crystal & system & method & remark & electronic reaction energy [eV] & reaction free energy with each gas at 1 bar (200 °C) [eV] & reaction free energy with each gas at 1 bar (300 °C) [eV] & reaction free energy with each gas at 1 bar (400 °C) [eV] \\
\hline
reaction CoCp(CO)2(g) + 5/14 (CH3)3CNH2(g) → Co(s) + 15/14 CpH(g) + 5/14 CH3C(CH2)NH2(g) + 2 CO(g) & - & RPBE//rev-vdW-DF2 & this method missed its lab check, putting depositions too far uphill & 2.06 & 0.41 & 0.10 & -0.21 \\
the reaction Ni(Me-amd)2(g) + 2 Al(CH3)3(g) → Ni(s) + 2 Al(Me-amd)(CH3)2(g) + C2H6(g) & Me-amd: N,N'-dimethylacetamidinate & r²SCAN+rVV10//rev-vdW-DF2 & this method missed its lab check, putting depositions too far uphill & -4.74 & -4.32 & -4.27 & -4.20 \\